amorphous SiO2 with 4.1 Si-CH3 per nm², surface C atom (bonded to 3 H, and to C of the adsorbate; 0.7 Å above the adsorbate-free surface's top heavy atom) beside reacted acetylacetone (enol) (turned into C6H11O2 (with CH3 from the slab, on Si)), coverage 0.69 per nm²; r2SCAN+rVV10 (remark: one small patch, and a learned potential made the glass; other products may be lower); d_C-H 1.09 Å; C–C bond length to the adsorbate 1.50 Å
clean Mo(110), C atom (bonded to H and 2 C, and to Mo of the surface; C-C 1.43 to 1.46 Å, C-surface Mo 2.21 Å; one of 2 alike) of intact adsorbed benzaldehyde, coverage 0.89 × 10¹⁴ cm⁻²; r2SCAN+rVV10; d_C-H 1.08 Å; height above the topmost non-hydrogen atom of the adsorbate-free surface 2.3 Å